Calculated properties

GGA-PBE run on Ir2Co3 (space group Immm) finished: average DOS within approximately ±0.2 eV of the Fermi level = 1.299 states/eV per atom, electron spin polarization in an energy window around E_F = -28.33 %, maximum site-projected spin moment = 1.657 μ_B
GGA-PBEsol run on orthorhombic Nb-W compound NbW (space group Cmmm) finished: average DOS within approximately ±0.2 eV of the Fermi level = 0.581 states/eV per atom, Fermi velocity averaged over the Fermi surface = 7.991 10⁵ m/s
GGA-PBEsol run on tetragonal MoO2, (001) slab, 7.9 Å film finished: average DOS within approximately ±0.2 eV of the Fermi level = 0.545 states/eV per atom
vdW-DF-cx run on tetragonal Co-Cu-Al compound CoCuAl2 (space group P4/mmm), (110) slab, 6.1 Å film finished: average DOS within approximately ±0.2 eV of the Fermi level = 0.580 states/eV per atom, electron spin polarization in an energy window around E_F = -8.08 %